First-principles data

r²SCAN+rVV10 gives LiAm2Br6 (C2/m, No. 12) a net magnetization of 0.53 T and a spin polarisation at the Fermi level of 100 %.
r2SCAN meta-GGA gives Y5Rh2Sn (I4/mcm, No. 140) an unscreened Drude plasma frequency ħω_p of 2.27 eV, a lowest plasmon frequency of 12.79 eV, a −ε_1/ε_2 at 633 nm of 0.07, a fraction of incident sunlight absorbed by an opaque specimen of 45 %, a daylight transmittance of a 10 nm film of 28 % and an energy width ΔE of the hyperbolic window of 0.00 eV.
r2SCAN meta-GGA predicts that ScZr6Ti2 (C2/c, No. 15) has an E_f of 0.10 eV atom⁻¹.
r²SCAN+U gives Y2MgVO6 (R-3, No. 148) an energy above the convex hull of 70 meV/atom and a density of 5.24 g/cm3.
r²SCAN+U predicts that Li2NiO3 (C2/m) has a B_0 of 134 GPa.
r2SCAN meta-GGA predicts that Y4Rh3In (P4/mmm) has an avg. Bader vol. (Y) of 15.4 Å³, an avg. Bader vol. (Rh) of 27.6 Å³ and an avg. Bader vol. (In) of 28.2 Å³.
HSE06 hybrid DFT predicts that RaCmF5 (C2/c, No. 15) has a computed minimum vertical gap between the valence and conduction bands of 6.92 eV and a computed electronic band gap E_g with SOC included of 6.05 eV.
r2SCAN meta-GGA predicts that Ba2Cu3ScO6 (P4/mmm) has an energy separation to the next valence band of the same spin of 0.00 eV.
r2SCAN meta-GGA gives MgZr3Co8 (R3m, No. 160) an electric field gradient V_zz at Mg of 0.03 ×10²¹ V/m².
r2SCAN meta-GGA gives Sc4Rh3Pd (R-3m, No. 166) an ε_2 at 3 eV excluding the intraband (Drude) term of 6.2 and an ε_2 at 5 eV excluding the intraband (Drude) term of 13.
r2SCAN meta-GGA predicts that Ta6Rh5Pt (Immm, No. 71) has a rigidity modulus of 94.0 GPa, a Young's modulus E of 252 GPa, a Poisson coefficient of 0.34, a density of 15.8 g/cm3, a bulk modulus of 258 GPa and a universal anisotropy index A^U of 1.6.
r2SCAN meta-GGA predicts that Sc4Ni2C5 (Pmm2) has an ε_2 at 3 eV excluding the intraband (Drude) term of 9.7 and an ε_2 at 5 eV excluding the intraband (Drude) term of 7.5.